{"compound": "Pt3Pd5Si8", "space_group": "Cm", "method": "DFT (PBE)", "mean radius of the first coordination shell around the palladium site [Å]": 2.666}
{"compound": "WC-type niobium nitride", "system": "-3.6% (10-10) biaxial strain, out-of-plane dimension fixed", "method": "PET-OMat-S (machine-learned potential)", "lowest optical-branch frequency at the BZ center (negative for an imaginary mode) [cm^-1]": 587.2}